Computed values

Within r²SCAN molecular dynamics, one impact of a neutral 15 eV Ar atom on a-SiO2 with an areal Si-CH3 density of 4.1 per nm² (incidence along the normal, b = 1.28 Å to H at height 1.7 Å above the top and b = 1.40 Å to C at height 0.8 Å above the top, aimed 0.1 Å from the highest Si atom, slab at 0 K) (remark: not checked against measurements; the total energy wasn't well conserved; the error in the total energy is over a tenth of the energy lost; one trajectory, not a mean; a learned potential made the glass) is found to have an Ar kinetic energy after reflection of 2.75 eV and a fraction of incident energy retained by the reflected Ar of 18.3 %.